First-principles data

Within r2SCAN-L, ordered CaPb₂Te₁.₅Se₁.₅ [Pmmm] is found to have an onset of strong absorption (10 per μm) of 1.943 eV, a reflectance at 589 nm of 45.68 %, a refractive index at 589 nm of 5.001, an extinction coefficient at 589 nm of 0.903, a refractive index at 193 nm of 0.851 and an extinction coefficient at 193 nm of 1.671.
Measurements on Zn2GeO4 (hexagonal, R-3) find a refractive index of 1.802 (at 589 nm, along c). Within DFT-r2SCAN, zinc germanate [I4̄2d] is found to have an onset of strong absorption (10 per μm) of 3.977 eV, a reflectance at 589 nm of 10.47 %, a refractive index at 589 nm of 1.957, an extinction coefficient at 589 nm of 0.000, a refractive index at 193 nm of 1.992 and an extinction coefficient at 193 nm of 0.362.
Within mBJ, ordered RhPSe₀.₂₅S₀.₇₅ [R3] is found to have an onset of strong absorption (10 per μm) of 2.191 eV, a reflectance at 589 nm of 45.67 %, a refractive index at 589 nm of 5.160, an extinction coefficient at 589 nm of 0.213, a refractive index at 193 nm of 1.770 and an extinction coefficient at 193 nm of 2.268.
Within N12-SX, Li₅CuO₄ [C2/m] is found to have an onset of strong absorption (10 per μm) of 3.389 eV, a reflectance at 589 nm of 12.23 %, a refractive index at 589 nm of 2.075, an extinction coefficient at 589 nm of 0.000, a refractive index at 193 nm of 1.141 and an extinction coefficient at 193 nm of 0.777.
ordered CdS₀.₇₅Te₀.₁₂₅Se₀.₁₂₅ [Pm] was studied in TM, where its onset of strong absorption (10 per μm) equals 2.651 eV, its reflectance at 589 nm equals 21.93 %, its refractive index at 589 nm equals 2.726, its extinction coefficient at 589 nm equals 0.291, its refractive index at 193 nm equals 1.975 and its extinction coefficient at 193 nm equals 1.656.
InSiO3 [P-31m] was studied in DFT-r2SCAN, where its onset of strong absorption (10 per μm) equals 3.909 eV, its reflectance at 589 nm equals 9.832 %, its refractive index at 589 nm equals 1.914, its extinction coefficient at 589 nm equals 0.000, its refractive index at 193 nm equals 1.966 and its extinction coefficient at 193 nm equals 0.406.
CuAgZnZrSe₄ [C2] was studied in DFT-HSE06, where its onset of strong absorption (10 per μm) equals 2.692 eV, its reflectance at 589 nm equals 28.75 %, its refractive index at 589 nm equals 3.312, its extinction coefficient at 589 nm equals 0.027, its refractive index at 193 nm equals 2.020 and its extinction coefficient at 193 nm equals 1.691.
Within TASK, ordered Ge₁.₅Si₁.₅N₄ [P6̄] is found to have an onset of strong absorption (10 per μm) of 6.147 eV, a reflectance at 589 nm of 10.84 %, a refractive index at 589 nm of 1.982, an extinction coefficient at 589 nm of 0.000, a refractive index at 193 nm of 2.451 and an extinction coefficient at 193 nm of 0.291.
Mg₄SeO₃ [Pm3̄m] was studied in vdW-DF2, where its onset of strong absorption (10 per μm) equals 4.233 eV, its reflectance at 589 nm equals 12.90 %, its refractive index at 589 nm equals 2.121, its extinction coefficient at 589 nm equals 0.000, its refractive index at 193 nm equals 2.303 and its extinction coefficient at 193 nm equals 1.158.
Within DFT-PBEsol, T-yttrium tantalate [I4₁/a] is found to have an onset of strong absorption (10 per μm) of 4.765 eV, a reflectance at 589 nm of 15.68 %, a refractive index at 589 nm of 2.311, an extinction coefficient at 589 nm of 0.000, a refractive index at 193 nm of 2.654 and an extinction coefficient at 193 nm of 0.911.
ordered Cu₂ZnSi₀.₅Ge₀.₅Se₄ [Amm2] was studied in DFT-HSE06, where its onset of strong absorption (10 per μm) equals 2.186 eV, its reflectance at 589 nm equals 25.92 %, its refractive index at 589 nm equals 3.014, its extinction coefficient at 589 nm equals 0.400, its refractive index at 193 nm equals 2.408 and its extinction coefficient at 193 nm equals 1.720.
LaCuSO [R3m] was studied in DFT-r2SCAN, where its onset of strong absorption (10 per μm) equals 3.014 eV, its reflectance at 589 nm equals 18.67 %, its refractive index at 589 nm equals 2.522, its extinction coefficient at 589 nm equals 0.000, its refractive index at 193 nm equals 1.833 and its extinction coefficient at 193 nm equals 0.875.
ordered BaSn₀.₅Si₀.₅S₃ [C2] was studied in mBJ, where its onset of strong absorption (10 per μm) equals 3.722 eV, its reflectance at 589 nm equals 14.65 %, its refractive index at 589 nm equals 2.240, its extinction coefficient at 589 nm equals 0.000, its refractive index at 193 nm equals 2.479 and its extinction coefficient at 193 nm equals 1.297.
Within DFT-HSE06, BeS [P42/mnm] is found to have an onset of strong absorption (10 per μm) of 6.490 eV, a reflectance at 589 nm of 14.46 %, a refractive index at 589 nm of 2.227, an extinction coefficient at 589 nm of 0.000, a refractive index at 193 nm of 3.284 and an extinction coefficient at 193 nm of 0.115.
PbMgSnSe₃ [C2] was studied in DFT-HSE06, where its onset of strong absorption (10 per μm) equals 1.921 eV, its reflectance at 589 nm equals 40.67 %, its refractive index at 589 nm equals 4.351, its extinction coefficient at 589 nm equals 0.837, its refractive index at 193 nm equals 1.410 and its extinction coefficient at 193 nm equals 1.693.
ordered Sn₀.₂₅Si₀.₇₅ [P1] was studied in r2SCAN+rVV10, where its onset of strong absorption (10 per μm) equals 1.581 eV, its reflectance at 589 nm equals 57.18 %, its refractive index at 589 nm equals 6.243, its extinction coefficient at 589 nm equals 2.420, its refractive index at 193 nm equals 0.826 and its extinction coefficient at 193 nm equals 2.621.